Within r2SCAN + T-matrix and Boltzmann transport, C-site Bi (Bi_C) in beta-carborundum (charge +1, defect conc. 1E20 cm-3, w/o free-carrier scattering) (remark: this method missed its lab check on dopants that give free carriers; the defect's scattering is probably a little low) is found to have a loss of lattice thermal conductivity (LTC) at room temperature of 70 % and a 1/κ_defective − 1/κ_pristine at room temperature of 4.7 m K/kW.